Computed values

When Zn<sub>2</sub>GeSiAs<sub>4</sub> (I-4, tetragonal) is calculated with PBEsol+D3(BJ), the mean electron mass is 0.16 electron masses.
When a 2D sheet of InSbSe<sub>3</sub> (Cmc2<sub>1</sub>, orthorhombic) (number of layers: 2) is calculated with rVV10, the mean electron mass is 0.38 electron masses.